Within r2SCAN, Sc<sub>3</sub>Cu<sub>4</sub>Zn<sub>2</sub> (space group C2/m, no. 12) is found to have a ratio of absorption cross-section to particle volume for a small sphere suspended in water at wavelengths of 400 to 700 nm of 24 μm²/μm³ and a ratio of absorption cross-section to particle volume for a small sphere suspended in water at wavelengths of 700 to 1350 nm of 4.3 μm²/μm³.
Within r2SCAN, La<sub>2</sub>NiRh<sub>4</sub>P<sub>3</sub> (space group P-4m2, no. 115) is found to have a distance between the nearest rhodium and phosphorus atoms of 2.35 angstrom, a distance between the nearest nickel and rhodium atoms of 2.40 angstrom and a distance between the nearest lanthanum and nickel atoms of 3.14 angstrom.
Within r2SCAN, BaSr<sub>2</sub>Sn<sub>6</sub> (space group P6/mmm, no. 191) is found to have a DOS(E<sub>F</sub>) (with SOC) of 0.41 per eV per atom.
Within r2SCAN, HfTiIr2 (space group P4/mmm) is found to have an E<sub>f</sub> of -0.93 eV atom⁻¹.
Pd<sub>2</sub>Au<sub>8</sub>Zn (space group C2/m, no. 12) was studied in r2SCAN, where its interband ε<sub>2</sub> at 0.5 eV equals 45, its interband ε<sub>2</sub> at 0.75 eV equals 14, its interband ε<sub>2</sub> at 1 eV equals 8.9, its interband ε<sub>2</sub> at 1.25 eV equals 9.8, its interband ε<sub>2</sub> at 1.5 eV equals 12 and its interband ε<sub>2</sub> at 2 eV equals 12.
RbRu(NH3)6(ClO4)2Cl2 (space group R-3) was studied in r2SCAN+rVV10, where its average Bader volume per Rb atom equals 26.1 Å^3, its average Bader volume per Ru atom equals 12.8 Å^3, its average Bader volume per O atom equals 16.5 Å^3, its average Bader volume per N atom equals 13.6 Å^3, its average Bader volume per H atom equals 3.3 Å^3 and its average Bader volume per Cl atom equals 19.1 Å^3.
Within r2SCAN shifted to the HSE06 gap with spin–orbit coupling, CaAgBiSe3 (space group P21/m) is found to have a calculated absorption onset relative to the band gap of 0.35 eV, an energy at which direct absorption first reaches 10 per micrometre of 1.93 eV, an α<sub>dir</sub>(589 nm) of 16 per μm and an ideal PCE at 0.5 μm absorber thickness (direct transitions only) of 23.1 %.
PuBr<sub>2</sub>F<sub>4</sub> (space group P-1, no. 2) was studied in r2SCAN+rVV10, where its net magnetic moment μ equals 0.57 Bohr magnetons per atom.
Within r2SCAN+U, CaFeSnF6 (space group P42nm) is found to have an average Bader volume per Ca atom of 11.9 Å^3, an average Bader volume per Fe atom of 10.6 Å^3, an average Bader volume per Sn atom of 20.6 Å^3 and an average Bader volume per F atom of 16.4 Å^3.
O3-sodium titanium disulfide (space group R-3m, no. 166) was studied in HSE06, where its calculated band gap equals 1.81 eV.
Within r2SCAN, Ir<sub>2</sub>Zn<sub>6</sub>Ga (space group C2/m, no. 12) is found to have an average imaginary part of the interband relative permittivity (800–2500 nm) of 30.
Within r2SCAN, Y<sub>8</sub>AuSe<sub>4</sub>S<sub>3</sub> (space group R-3m, no. 166) is found to have a distance between the nearest yttrium and sulfur atoms of 2.78 angstrom, a distance between the nearest yttrium and gold atoms of 2.82 angstrom and a distance between the nearest yttrium and selenium atoms of 2.90 angstrom.
Within r2SCAN, the 119Sn Mössbauer spectrum of TiSn2V2S6 (space group C2/m) is found to have a Sn isomer shift relative to CaSnO<sub>3</sub> or SnO<sub>2</sub> of 3.19 mm/s, a Mössbauer quadrupole splitting of tin of 2.00 mm/s, an electric field gradient V<sub>zz</sub> at Sn of -24.0 ×10²¹ V/m² and a Sn quadrupolar asymmetry parameter η<sub>Q</sub> of 0.20.
Within r2SCAN, Ca<sub>2</sub>Pd<sub>2</sub>Ge<sub>3</sub> (space group Cmcm, no. 63) is found to have a reflectivity (450 nm) of 44 %, a reflectivity (550 nm) of 43 %, a reflectivity (633 nm) of 45 % and a reflectivity (650 nm) of 46 %.
Within r2SCAN+U, K2NiF4-type Pr<sub>2</sub>NiO<sub>4</sub> is found to have an electron density-of-states effective mass of 0.47 m_0, an effective density of states in the conduction band at 300 K of 8.1e+18 cm^-3, a spacing of the two lowest conduction bands in the spin channel of the CBM of 1.35 eV, a hole eff. mass of 0.98 m_0, a valence-band density-of-states effective mass of 3.3 m_0 and an effective density of states in the valence band at 300 K of 1.5e+20 cm^-3.
Tm<sub>2</sub>AlSi<sub>2</sub> (space group Immm, no. 71) was studied in r2SCAN, where its electric field gradient V<sub>zz</sub> at Al equals -1.69 ×10²¹ V/m², its Al quadrupolar asymmetry parameter η<sub>Q</sub> equals 0.48, its magnitude of the Al quadrupole coupling constant equals 6.00 MHz, its highest Al NQR frequency equals 1.73 MHz, its electric field gradient V<sub>zz</sub> at Si equals 3.29 ×10²¹ V/m² and its Si quadrupolar asymmetry parameter η<sub>Q</sub> equals 0.79.
Within r2SCAN, Sn3O4 (space group P42/mbc) is found to have a ∂E<sub>g</sub>/∂p of 4.8 meV/GPa, a calculated change in band gap per unit volumetric strain of -0.31 eV, a calculated rate of change of the minimum vertical gap with the natural logarithm of volume of -0.95 eV and a bulk modulus of 64.4 GPa.
Cd<sub>3</sub>In (space group Pm-3m, no. 221) was studied in r2SCAN, where its ratio of absorption cross-section to particle volume for a small sphere suspended in water at wavelengths of 400 to 700 nm equals 4.3 μm²/μm³ and its ratio of absorption cross-section to particle volume for a small sphere suspended in water at wavelengths of 700 to 1350 nm equals 0.97 μm²/μm³.
Cs<sub>3</sub>CeAc<sub>2</sub>O<sub>6</sub> (space group C2/m, no. 12) was studied in r2SCAN+U, where its modulus of the Ce atomic spin moment with SO coupling equals 0.92 Bohr magnetons and its net spin magnetisation including spin-orbit coupling equals 0.99 μB per formula unit.
Within r2SCAN+rVV10, Bi2SbAs3 (space group Pmmn) is found to have a cell volume per atom of 26.0 Å^3/atom.
Rb2Pb2TeO6 (space group C2/m) was studied in r2SCAN shifted to the HSE06 gap, where its long-wavelength refractive index equals 1.99, its high-frequency dielectric constant ε<sub>∞</sub> equals 3.97, its n at 589 nm equals 2.07, its long-wavelength birefringence equals 0.183, its birefringence Δn at 589 nm equals 0.210 and its energy at which direct absorption first reaches 1 per micrometre equals 3.69 eV.
Within r2SCAN+rVV10, Ca<sub>2</sub>InGaTe<sub>5</sub> (space group Cmc2<sub>1</sub>, no. 36) is found to have an In 5s electron count per atom (filled states) of 1.1, an occupied In 5s band center relative to the valence band maximum of -5.71 eV, an In 5p electron count per atom (filled states) of 1.7, a Ga 4s electron count per atom (filled states) of 1.2, an occupied Ga 4s band center relative to the valence band maximum of -6.93 eV and a Ga 4p electron count per atom (filled states) of 1.9.
Within r2SCAN+rVV10, CaLaSe<sub>2</sub> (space group P4/mmm, no. 123) (remark: metallic, and in good metals electrons carry most of the heat) is found to have a κ<sub>e</sub> at 300 K (Wiedemann–Franz, r2SCAN) of 40 W/m·K, a Pugh's ratio B/G of 1.73, a longitudinal sound velocity of 4.73 km s⁻¹, a transverse sound velocity of 2.70 km s⁻¹, an average sound velocity of 3.00 km s⁻¹, a θ<sub>Debye</sub> of 297 K and a minimum lattice thermal conductivity κ<sub>min</sub> of 0.62 W/m·K.
TaCrSi<sub>2</sub> (space group Pbam, no. 55) was studied in r2SCAN, where its DOS at E<sub>F</sub> equals 0.55 per eV per atom.